Computed values

Y-Ru-Cu-Zn compound Y4RuCu2Zn (R-3m, rhombohedral), (11-20) slab, 12.2 Å slab by r2SCAN+D3(BJ) → density of states within about 0.2 eV of the Fermi level 0.676 states/eV per atom
Nb-Au-Al compound NbAuAl (P-6m2, hexagonal), (11-20) slab, 10.9 Å slab by r2SCAN+D3(BJ)+SOC → density of states within about 0.2 eV of the Fermi level 0.575 states/eV per atom
La-Ni-Ga compound La2Ni2Ga (C2/c, monoclinic) by HSE12 → density of states within about 0.2 eV of the Fermi level 0.484 states/eV per atom
TiSTe (P2/m, monoclinic), nanosheet, 1L nanosheet by LDA → density of states within about 0.2 eV of the Fermi level 0.290 states/eV per atom
Mn-Co compound Mn5Co (P-62m, hexagonal) by PBEsol+SOC → density of states within about 0.2 eV of the Fermi level 1.239 states/eV per atom
Zr-Ni-Ga compound Zr4NiGa (I422, tetragonal), (100) slab, 13.3 Å slab by HSE06 → density of states within about 0.2 eV of the Fermi level 0.891 states/eV per atom
Ba-Au-Ga-Al compound BaAu2GaAl (I-4m2, tetragonal) by PBEsol+D3 → density of states within about 0.2 eV of the Fermi level 0.564 states/eV per atom
Nb-Sn compound Nb5Sn (Cmmm, orthorhombic) by HSE03 → density of states within about 0.2 eV of the Fermi level 0.680 states/eV per atom
In2Au2Sn (P21/m), (010) surface, 9.4 Å film by r²SCAN (remark: doubtful) → density of states within about 0.2 eV of the Fermi level 0.462 states/eV per atom
SrZnGa2 (Cmcm), (010) surface, 10.6 Å film by r2SCAN+D3(BJ) (remark: doubtful) → density of states within about 0.2 eV of the Fermi level 0.329 states/eV per atom
Ir-Pt compound Ir3Pt (P4/mmm, tetragonal), (110) slab, 9.6 Å slab by HSE06 → density of states within about 0.2 eV of the Fermi level 0.825 states/eV per atom
CaScPt2Ga2 (P-3m1), (11-20) surface, 6.6 Å film by HSE12s → density of states within about 0.2 eV of the Fermi level 0.739 states/eV per atom
HfTaCN (R-3m) by HSE06 → density of states within about 0.2 eV of the Fermi level 0.243 states/eV per atom
RhAl6Ge2 (rhodium aluminum germanide) (P-62m, hexagonal), (10-10) slab, 11.6 Å slab by PBEsol → density of states within about 0.2 eV of the Fermi level 0.356 states/eV per atom
Zr-Ag-Zn compound Zr2AgZn6 (P6/mmm, hexagonal), (11-20) slab, 7.6 Å slab by r²SCAN → density of states within about 0.2 eV of the Fermi level 0.709 states/eV per atom
Ti-V-Fe compound Ti2VFe (P4/mmm, tetragonal), (110) slab, 4.1 Å slab by HSE03 → density of states within about 0.2 eV of the Fermi level 0.946 states/eV per atom